Computed values

Compound  Space group  System  Functional  Remark  Result
orthorhombic MgCuVO$_4$  Cmcm, #63  phosphorus dopant on an oxygen site (P$_{O}$) (4-fold site), 1-in-16 replacement  HISS  -  theoretical widest gap near the Fermi level 1.484 eV; theoretical gap between filled and empty levels 1.484 eV; net spin moment of the cell 1 μB; largest spin moment on one atom 0.255 μB
W3MoSSe7  Pm  neutral Se vacancy (site 2 of 7), 24-atom cell, from the pure elements  PET-OMat-S (machine-learned potential)  doubtful: it includes the strain energy of another functional's geometry  formation energy 2.88 eV
orthorhombic ordered Ta$_{0.5}$Nb$_{0.5}$W$_7$  Cmmm, #65  neutral tantalum antisite on the tungsten site (TaW) (site 2 of 6), 32-atom supercell  r2SCAN  -  mean outward shift of the defect site's first shell of neighbours 0.016 Å; largest shift of a host atom 0.017 Å
Y5HfP6  C2/m  -  r²SCAN+SOC  doubtful: it includes the strain energy of another functional's geometry  formation energy -1.81 eV/atom
cubic PdAuIn$_2$(1 1 0)  Fm$\bar{3}$m, #225  film thickness 11.7 Å  PBEsol  -  surface energy 0.65 J/m2
Zn2Ga2Al3  C2/m  (100) surface, 5.7 Å film  r²SCAN+SOC  doubtful  density of states within about 0.2 eV of the Fermi level 0.304 states/eV per atom
orthorhombic AgAl$_3$AsPTe$_2$  I2$_1$2$_1$2$_1$, #24  -  PBEsol  -  formation energy -0.36 eV/atom
tetragonal Hf$_2$NbCN$_2$(1 1 0)  I4mm, #107  film thickness 6.7 Å  r2SCAN  -  mean distance to the nearest neighbour 2.179 Å; distance between the film's outermost nuclei 4.733 Å; shortest distance between two atoms 2.030 Å
CuAl2O4  Fd-3m  -  r2SCAN  -  density of states within about 0.4 eV of the Fermi level 0.426 states/eV per atom; spin polarisation near the Fermi level -97.01 %; largest spin moment on one atom 0.672 μB
HfTa2Nb3N6  P-6m2  neutral C interstitial, 48-atom cell, from the pure elements  PET-MAD-S 1.6 (machine-learned potential)  -  formation energy 5.33 eV
triclinic Rh$_6$Ni$_5$  P$\bar{1}$, #2  -  r2SCAN  doubtful  magnetic moment 0.77 μB/atom
Hf$_2$TiSe$_2$Te$_4$  -  neutral titanium antisite on the tellurium site (TiTe) (next to 3 Hf) in a sheet, 27-atom supercell  r2SCAN  -  density of states within about 0.4 eV of the Fermi level 0.531 states/eV per atom